- cubic BN [F-43m], Si_B-Mg_B associate, charge +1, spin 1/2, about Cs symmetry, nucleus: N with 3 B at 1.53 to 1.54 Å and 1 Mg at 1.84 Å, with the most spin: r2SCAN on HSE06 geometries quadrupole coupling eQVzz/h of ¹⁴N -0.23 MHz, net spin on the atom (in its Voronoi cell) 0.347 electrons
- 2H-AlN, Mg_Al-Be_Al associate, charge -1, spin 1/2, about Cs symmetry, nucleus: N with 1 Be at 1.83 Å, 2 Al at 1.90 Å and 1 Mg at 2.20 Å, with the most spin: r2SCAN on HSE06 geometries quadrupole coupling eQVzz/h of ¹⁴N 4.87 MHz, net spin on the atom (in its Voronoi cell) 0.617 electrons